PBE run on Mg₃O₂S (P3̄m1) finished: Hill shear modulus = 69.25 GPa, modulus of elasticity (Hill average) = 172.3 GPa, single-crystal elastic constant C11 = 210.2 GPa, single-crystal elastic constant C12 = 73.08 GPa, single-crystal elastic constant C13 = 50.45 GPa
SevenNet-l3i5 (machine-learned potential) run on IrCo3GeSi3 (R3), at 5 GPa finished: mean atomic volume = 11.7 Å³/atom
PET-MAD-S 1.6+D3(BJ) (machine-learned potential) run on I-AuBr, [001]–[100] shear strain: +2.4% finished: strain energy per atom = 0.078 meV per atom, σ_shear = 0.026 GPa
LDA run on Cs₂TiPCl (P6̄m2) finished: mean atomic volume = 34.1 Å³/atom